Experiment gives K2CO3 (P21/c) a formation enthalpy of -1151 kJ/mol (298 K). We ran r2SCAN0 on beta-K2CO3 in C2/c and found that its E_form is -1.92 eV/atom.

When Cu4Mn5F18 in C2 is calculated with r2SCAN, the E_form is -2.41 eV/atom.

When Na2Fe5O8 in C2 is calculated with r2SCAN, the E_form is -1.62 eV/atom.

When RbTaO2F2 in P4/mmm is calculated with r2SCAN+rVV10, the mean atomic volume is 16.2 Å^3/atom.

When ordered inverse spinel Mg2SnO4 in P4122 (gap: G0W0, wavelength: 589, thickness: 500) is calculated with an independent-particle absorption spectrum (r2SCAN, shifted to G0W0's gap), the calculated energy of the absorption threshold above the fundamental gap is 0.15 eV, the refractive index n (λ = 589 nm) is 1.74 and the birefringence at a wavelength of 589 nm is 0.004.

We ran HSE06 on Li3BO3 in P2/c and found that its calculated smallest valence-to-conduction band separation at the same k-point is 7.56 eV.

When Na5Mn4Fe2Sb6 in P1 is calculated with r2SCAN, the ρ is 4.55 g/cm^3, the energy above the lowest-energy combination of other phases is 79 meV/atom and the E_coh is 2.86 eV/atom.

When GdCu2Ge2 in I4/mmm is calculated with r2SCAN+rVV10, the E_form is -0.56 eV/atom.

When CaB2O4 in P21/c is calculated with the Bethe-Salpeter equation (on r2SCAN's bands), the Bethe-Salpeter binding energy E_b of the first singlet exciton is 1.110 eV, the energy of the first bright exciton relative to the lowest singlet exciton is 17 meV, the energy difference ΔE between the first non-dark singlet state and the lowest singlet state is 9 meV, the total oscillator strength density of the lowest-lying bright exciton is 0.34 per nm³, the oscillator strength of the first bright exciton along its strongest polarization direction is 1.0 per nm³ and the energy of the lowest singlet exciton relative to the lowest triplet is 55.1 meV.

We ran PBE on Re2Be3B in P63/mmc and found that its total magnetic moment per atom is 0.00 Bohr magnetons per atom.

When Cs2ZnSn in Cmcm is calculated with r2SCAN with spin-orbit coupling, the r²SCAN spin-splitting energy ΔE at the VBM is 0.000 meV, the α_R (VBM, r2SCAN) is 0.00 eV Å, the conduction-band-edge spin splitting calculated with r²SCAN is 0.000 meV, the Rashba parameter at the conduction band minimum (r2SCAN) is 0.00 eV Å and the ΔE_valley (VBM, r2SCAN) is 0.000 meV.

When YRe3O12 in P63/m is calculated with HSE06, the mean atomic volume is 17.3 Å^3/atom.

As measured, NaFeO2 (phase not stated) has a formation enthalpy of -706.1 kJ/mol, or -1.8296 eV/atom (298.15 K). We ran r2SCAN+U on NaFeO2 in C2 and found that its E_form is -1.76 eV/atom.

When MnTiO4 in Cmmm is calculated with r2SCAN+U, the ρ is 4.68 g/cm^3 and the energy above the lowest-energy combination of other phases is 13 meV/atom.

We ran RPBE against the same structure on B20 RhSi in P213 (compare: structure) and found that its ΔE (RPBE) relative to the lower-lying structure in the trial report is 31 meV/atom.

We ran r2SCAN+U on CuVF8 in P-1 and found that its calculated smallest valence-to-conduction band separation at the same k-point is 1.01 eV.

We ran r2SCAN on YNi2ZnAl6 in P6/mmm and found that its mean atomic volume is 16.0 Å^3/atom.

We ran r2SCAN on LaPtAu in P63/mmc and found that its E_form is -0.97 eV/atom.

We ran r2SCAN on Ac3NS3 in C2/m and found that its total magnetic moment per atom is 0.00 Bohr magnetons per atom.

When Rb2BeF4 in Pnma is calculated with HSE06, the calculated VBM–CBM gap is 9.34 eV.

When Y2MgNi2 in P4/mbm is calculated with r2SCAN+rVV10, the mean atomic volume is 20.0 Å^3/atom.

When BaRuPdSb2 in P4/nmm is calculated with r2SCAN, the total magnetic moment per atom is 0.00 Bohr magnetons per atom.

When VTe2 in C2/m (double counting: fixed, kelvin: 600) is calculated with PBEsol+DMFT at 600 K with a fixed double counting, the magnetic-ion share of the DMFT DOS at the gap edge where that share is smaller (0 if gapless or if a wide band sets the gap) is 0.0 %.

When Bi2CoFeO6 in P4mm is calculated with r2SCAN, the total magnetic moment per atom is 0.10 Bohr magnetons per atom.

When Cs2ScInBr6 in Fm-3m is calculated with r2SCAN, the total magnetic moment per atom is 0.00 Bohr magnetons per atom.

When CeIr2B2C in I4/mmm is calculated with PBE, the E_form is -0.60 eV/atom.

When Gd4Ni3Ru3Ga2 in R-3m is calculated with r2SCAN, the mean atomic volume is 17.2 Å^3/atom.

When Yb2O3 in R-3c (U: 5, valence: 3) is calculated with r2SCAN+U, with Yb³⁺ and U = 5 eV, the uppermost filled 4f level position calculated with r2SCAN + Hubbard U is -2.5 eV and the energy position of the first unoccupied 4f state from r²SCAN+U is 3.5 eV.

We ran r2SCAN+rVV10 on spinel CdCr2Se4 and found that its exchange splitting of the conduction band minimum is 0.03 eV.

We ran r2SCAN on Rb2Au6Pb in P-3m1 and found that its ρ is 11.68 g/cm^3, its energy above the lowest-energy combination of other phases is 143 meV/atom, its E_coh is 2.88 eV/atom and its Fermi-level density of states is 0.20 per eV per atom.

We ran r2SCAN+rVV10 on BiAl4Se5 in Pmm2 and found that its calculated smallest valence-to-conduction band separation at the same k-point is 1.66 eV.

When MnTiN2 in P4/mmm is calculated with r2SCAN, the calculated VBM–CBM gap is 0.00 eV.